Simulation summary

| formula | case | functional | remark | +2/0 trap level above the valence band edge of 4H-SiC [eV] |
|---|---|---|---|---|
| O vacancy with added 2 H near the interface of SiO2 on the polar faces of 4H-SiC (model 3) | 0.8 Å deep in amorphous SiO2 measured from interface 1, SiO2 on the (0001) Si face of 4H-SiC | HSE06 | one site in one model; this method missed its lab check | 0.87 |